When Sr2AsO4Cl (Pbcm, No. 57) (carriers: electrons) is calculated with HSE06 with spin-orbit coupling where it matters, at 300 K, the HSE06 electron DOS mass is 0.45 mₑ. We ran HSE06 with spin-orbit coupling where it matters, at 300 K on ordered Mg0.8Zn0.2O (I4/mmm, No. 139) and found that its HSE06 electron DOS mass is 0.37 mₑ. When Ruddlesden-Popper Sr2TiO4 (I4/mmm) is calculated with HSE06 with spin-orbit coupling where it matters, at 300 K, the HSE06 electron DOS mass is 1.82 mₑ. When Bi4Ti3O12 (bismuth titanium oxide) (Cc, No. 9) is calculated with HSE06 with spin-orbit coupling where it matters, at 300 K, the HSE06 electron DOS mass is 1.35 mₑ. We ran HSE06 with spin-orbit coupling where it matters, at 300 K on CrVO4-type InPO4 (Cmcm) and found that its HSE06 electron DOS mass is 0.39 mₑ. We ran HSE06 with spin-orbit coupling where it matters, at 300 K on Ga4Al2O9 (gallium aluminum oxide) (C2/m, No. 12) and found that its HSE06 electron DOS mass is 0.32 mₑ. When BaSi2O5 (Pnma, No. 62) (carriers: electrons) is calculated with HSE06 with spin-orbit coupling where it matters, at 300 K, the HSE06 electron DOS mass is 0.48 mₑ. When SnS2O8 (P21/c, No. 14) (carriers: electrons) is calculated with HSE06 with spin-orbit coupling where it matters, at 300 K, the HSE06 electron DOS mass is 0.59 mₑ. We ran HSE06 with spin-orbit coupling where it matters, at 300 K on wolframite TaInO4 (P2/c, No. 13) and found that its HSE06 electron DOS mass is 1.82 mₑ. When intermetallic HfAuIn (F-43m, No. 216) (carriers: electrons) is calculated with HSE06 with spin-orbit coupling where it matters, at 300 K, the HSE06 electron DOS mass is 0.95 mₑ. We ran HSE06 with spin-orbit coupling where it matters, at 300 K on Tl2GeO3 (P-1, No. 2) (carriers: electrons) and found that its HSE06 electron DOS mass is 0.74 mₑ. When BeSi4O9 (P-1) (carriers: electrons) is calculated with HSE06 with spin-orbit coupling where it matters, at 300 K, the HSE06 electron DOS mass is 0.54 mₑ. When In4P6O21 (C2, No. 5) (carriers: electrons) is calculated with HSE06 with spin-orbit coupling where it matters, at 300 K, the HSE06 electron DOS mass is 0.48 mₑ. We ran HSE06 with spin-orbit coupling where it matters, at 300 K on Ti2La2SiO9 (C2/m, No. 12) and found that its HSE06 electron DOS mass is 7.08 mₑ. We ran HSE06 with spin-orbit coupling where it matters, at 300 K on apatite-type Ba5As3O12F (carriers: electrons) and found that its HSE06 electron DOS mass is 0.44 mₑ. We ran HSE06 with spin-orbit coupling where it matters, at 300 K on BeSiN2 (Pmc21, No. 26) and found that its HSE06 electron DOS mass is 0.47 mₑ. When CdGa2O4 (cadmium gallium oxide) (R-3m, No. 166) is calculated with HSE06 with spin-orbit coupling where it matters, at 300 K, the HSE06 electron DOS mass is 0.26 mₑ. When Ga4Sb2O9 (Pbam) (carriers: electrons) is calculated with HSE06 with spin-orbit coupling where it matters, at 300 K, the HSE06 electron DOS mass is 0.72 mₑ. We ran HSE06 with spin-orbit coupling where it matters, at 300 K on CaGa4O7 (calcium gallium oxide) (C2/c, No. 15) and found that its HSE06 electron DOS mass is 0.38 mₑ. When α-SrHPO4 (carriers: electrons) is calculated with HSE06 with spin-orbit coupling where it matters, at 300 K, the HSE06 electron DOS mass is 0.49 mₑ. We ran HSE06 with spin-orbit coupling where it matters, at 300 K on HoOCl (P4/nmm, No. 129) (remark: without spin-orbit coupling) and found that its HSE06 electron DOS mass is 0.49 mₑ. We ran HSE06 with spin-orbit coupling where it matters, at 300 K on Ga2Ge2O7 (P2/m, No. 10) and found that its HSE06 electron DOS mass is 0.28 mₑ. When MgGeO3 ilmenite is calculated with HSE06 with spin-orbit coupling where it matters, at 300 K, the HSE06 electron DOS mass is 0.35 mₑ. When calcite-type InBO3 (carriers: electrons) is calculated with HSE06 with spin-orbit coupling where it matters, at 300 K, the HSE06 electron DOS mass is 0.46 mₑ.